r2SCAN+rVV10 run on CdCsIn3 (I4mm, No. 107) finished: ΔE_f = -0.17 eV/atom
optB86b-vdW run on AlCNSi (Pmn21, No. 31) finished: ΔE_f = -0.87 eV/atom
HSEsol run on B2CaO6Ti (R-3, No. 148) finished: ΔE_f = -3.00 eV/atom
r2SCAN+rVV10 run on Bi3Pd2Sr3 (Cmcm, No. 63) finished: ΔE_f = -0.87 eV/atom
DFT-r2SCAN run on MgO3V (Cmcm, No. 63) finished: ΔE_f = -2.83 eV/atom
DFT-r2SCAN run on Ra3Ir2O9 (R-3c) finished: ΔE_f = -1.85 eV/atom
r2SCAN+rVV10 run on GaHgSbTe (R3m, No. 160) finished: ΔE_f = -0.18 eV/atom
r2SCAN+rVV10 run on BeMgTe2 (I-42d, No. 122) finished: ΔE_f = -0.71 eV/atom
r2SCAN+rVV10 run on Sc2O (I41/amd) finished: ΔE_f = -2.19 eV/atom
HSE06+D3 run on AuO3Se (P-1, No. 2) finished: ΔE_f = -0.35 eV/atom
r2SCAN+U run on CLiMnNa2O7P (P1, No. 1) finished: ΔE_f = -2.26 eV/atom
DFT-r2SCAN run on Y3FeAl3Si2 (P-62m) finished: ΔE_f = -0.65 eV/atom